Y2RhCu (Fm-3m) | r²SCAN | CIELAB lightness 70 | colour parameter a* 2 | CIE b* 0.00 | metric chroma C*ab 2
Rb3Tl3As2 (Cmcm) | r²SCAN+rVV10 | CIELAB lightness 65 | colour parameter a* 1 | CIE b* -6 | metric chroma C*ab 7
FeLa2N2 (I4/mmm) | r²SCAN | CIELAB lightness 60 | colour parameter a* -2 | CIE b* -4 | metric chroma C*ab 4
Au8CuPt2 (C2/m) | r²SCAN | CIELAB lightness 81 | colour parameter a* 0.00 | CIE b* 5 | metric chroma C*ab 5
VSi2 (Fddd) | r²SCAN | CIELAB lightness 76 | colour parameter a* 0.00 | CIE b* 6 | metric chroma C*ab 6
AlBa2Ge3Mg4 (P-4m2) | r²SCAN | CIELAB lightness 71 | colour parameter a* -3 | CIE b* -7 | metric chroma C*ab 7
Ca2NbPt3Si4 (P-4m2) | r²SCAN | CIELAB lightness 81 | colour parameter a* -4 | CIE b* 7 | metric chroma C*ab 8
Ga2InRh (Cmcm) | r²SCAN | CIELAB lightness 77 | colour parameter a* 3 | CIE b* -2 | metric chroma C*ab 3